First-principles data

* gold niobium telluride (Au₃NbTe₄) [P-43m, No. 215], temperature: 300: Boltzmann equation in r²SCAN+rVV10 mean lattice thermal conductivity at 300 K by the Boltzmann equation in r2SCAN 2.64 W/(m K), lattice thermal conductivity in its worst direction at 300 K by the Boltzmann equation in r2SCAN 2.64 W/(m K), ratio of the best direction's lattice thermal conductivity to the worst's at 300 K by the Boltzmann equation in r2SCAN 1.00, mean width of the phonons, as a share of their frequency, at 300 K by the Boltzmann equation in r2SCAN 2.78 %, share of the lattice thermal conductivity that is tunnelling between modes at 300 K by the Boltzmann equation in r2SCAN 1.82 %